First-principles data

Compound & System & Functional & Remark & Most stable defect charge state with the Fermi energy at the valence-band maximum of Si$_{0.75}$Ge$_{0.25}$ [e] & Stable charge state at the CBM of Si$_{0.75}$Ge$_{0.25}$ [e] \\
\hline
near-interface V_Si in a SiO$_2$/Si$_{0.75}$Ge$_{0.25}$(001) stack (Si$_{0.75}$Ge$_{0.25}$ strained to Si) & 3.5 Å into Si$_{0.75}$Ge$_{0.25}$ from interface 1, local environment 1 Ge + 3 Si & HISS & one site in one model; shallow levels aren't counted; a nearby site is lower; a lower state of another sort isn't counted; includes a wider rearrangement of the stack & 0.00 & -2 \\
S on Si's site near the interface of pseudomorphic Si0.75Ge0.25 on Si(001) & 3.3 Å into the Si0.75Ge0.25 from interface 1 & r2SCAN & one site in one model; shallow levels aren't counted & 1 & 0.00 \\